Computed values

HSE06 on r2SCAN geometries run on a-InGaZnO4 at a low density of 5.53 g/cm³, O atom (bonded to 2 In and 1 Ga; 3.59 Å from the defect) at an O vacancy holding two H (charge 0; as two H on metals; the missing O was bonded to 1 In, 1 Ga and 1 Zn; nearest metals Zn at 2.6 Å, In at 2.6 Å, Ga at 2.7 Å, Zn at 2.9 Å and Zn at 3.2 Å) (remark: such values missed their lab check; a learned potential made the glass) finished: ¹⁷O C_Q = 5.49 MHz